Calculated properties

Pt-In compound Pt₂In₃ in #164; HSE06 (remark: doubtful: it includes the strain energy of another functional's geometry); heat of formation -0.7 eV atom⁻¹
ZrSnS4 in C2/m; r2SCAN+D3(BJ); average distance between Zr and its 6 nearest neighbours 2.577 Å
Fe-Pd-Pt-Ni compound Fe₃Pd₂Pt₂Ni in #107, 1 + 1 superlattice; MACE-MPA-0 (machine-learned potential); volume per atom 14 Å³ per atom
PbZnSeTe, 2D slab, two layers, turned 180°, Se over Te; rVV10; calculated VBM–CBM gap 0.8 eV
LaRuAl3 in Pm-3m; PBEsol; heat of formation -0.5 eV atom⁻¹
chromium molybdenum phosphide (CrMoP₂) in #164, 3 + 3 superlattice; r2SCAN+rVV10 (remark: doubtful: it includes the strain energy of another functional's geometry); heat of formation -0.5 eV atom⁻¹
Sc2AlGaN4 in Pm, 3 + 3 superlattice; PBEsol; E_onset (α = 10 μm⁻¹) 3.708 eV; optical reflectance for 589 nm light 21.32 %; real part of the complex refractive index at 589 nm 2.716; imaginary part of the refractive index at 589 nm 0.000; real part of the complex refractive index at 193 nm 2.220; imaginary part of the refractive index at 193 nm 1.929
ZnInPO in #26; HSE06 (remark: doubtful: it includes the strain energy of another functional's geometry); heat of formation -0.8 eV atom⁻¹